* wurtzite gallium nitride (space group P6_3mc, no. 186), Ti in an interstitial position, charge +3, spin 1/2, about Cs symmetry, nucleus: Ga with 4 N at 1.93 to 2.05 Å, 4.2 Å from the atom with the most spin, mean of 2 alike: PBEsol on HSE06 geometries (remark: the isotropic part lacks core polarization) ⁶⁹Ga isotropic hyperfine coupling -2.16 MHz, b(⁶⁹Ga) (axial hf term, A∥ = a + 2b) -0.48 MHz